PBE predicts that HgSO4 (space group F-43m) (at 6 GPa) has an electron effective mass of 0.46 m_e.
PBE+D3 predicts that gamma-Si3N4 (space group Fd-3m) has an energy relative to the P63/m structure of 81.73 meV/atom.